Calculated properties

[r²SCAN+rVV10] wurtzite CoO(0001) with 5.7 bridging OH per nm² (a model of cobalt's native oxide), reaction C3H9OSi* + H2O → C3H10OSi + OH* at a full inhibitor layer of (dimethylamino)trimethylsilane (bound by SiMe3(NMe2) + H* → SiC3H9* + C2H7N; 2.8 per nm²), 1.40 nm² cell: length of the new O-Co bond in the product = 2.20 Å